Within DFT-r2SCAN, Al3NiGe3 (#164) is found to have an E_form of -0.13 eV per atom.
Within r2SCAN+rVV10, YMg3AsP2 (P21/m) is found to have an E_form of -1.05 eV per atom.
AlN2O6F (#15) was studied in r2SCAN+rVV10, where its E_form equals -1.24 eV per atom.
Within r2SCAN+rVV10, WTe (#176) (spin-restricted) is found to have an E_form of -0.03 eV per atom.
ramsdellite manganese(IV) oxide (#62) was studied in DFT-r2SCAN, where its E_form equals -2.00 eV per atom. Measurements on MnO2 (Pnma) find a formation enthalpy of -520.1 kJ/mol (orthorhombic, 298 K).
Sc8Ti10N21 (Cm) was studied in DFT-r2SCAN, where its E_form equals -1.85 eV per atom.
Within DFT-r2SCAN, PdFe3Ba2Ge4 (#132) is found to have an E_form of -0.35 eV per atom.
Within DFT-r2SCAN, YTa3N6 (P21/m) is found to have an E_form of -1.30 eV per atom.
Within r2SCAN+rVV10, CuMoTe2S6 (P1) is found to have an E_form of -0.31 eV per atom.
Within DFT-r2SCAN, TiZr2LaN5 (#62) is found to have an E_form of -1.77 eV per atom.
InZn2PTe2 (#44) was studied in r2SCAN+rVV10, where its E_form equals -0.47 eV per atom.
CuMnOSe (Pc) was studied in r2SCAN+rVV10, where its E_form equals -1.07 eV per atom.
Within DFT-HSE06, LaAl25O38 (P-6m2) is found to have an E_form of -3.06 eV per atom.
Ba4CoFeN4 (P21/m) was studied in DFT-r2SCAN, where its E_form equals -0.65 eV per atom.
Rb9Pt2C4I5 (C2/m) was studied in r2SCAN+rVV10, where its E_form equals -0.88 eV per atom.
Within r2SCAN+rVV10, Al3Mn2 (#139) (spin-restricted) is found to have an E_form of 0.19 eV per atom. Experiment gives Al3Mn2 (phase not stated) a formation enthalpy of -15.3 kcal/mol (298 K).
NbGaSbO5 (#2) was studied in r2SCAN+rVV10, where its E_form equals -2.20 eV per atom.
Within r2SCAN+U, MnFe3In3GaO12 (Cmcm) is found to have an E_form of -1.86 eV per atom.
Within DFT-r2SCAN, YCu3O6 (C2/m) is found to have an E_form of -1.35 eV per atom.
Within r2SCANh, IrLiS2 (#164) is found to have an E_form of -0.95 eV per atom.
Within r2SCAN+U+rVV10, VCrF8 (#1) is found to have an E_form of -2.88 eV per atom.
Within r2SCAN+U, CuSnO3 (P63/mmc) is found to have an E_form of -1.21 eV per atom.
Within DFT-r2SCAN, Mo2Re2H3 (Pbam) is found to have an E_form of 0.03 eV per atom.
FeS2 (ferrous disulfide) (#122) was studied in r2SCAN+rVV10, where its E_form equals -0.17 eV per atom. When FeS2 (pyrite, Pa-3) is measured, the formation enthalpy is -178.2 kJ/mol, or -0.6156 eV/atom (298.15 K).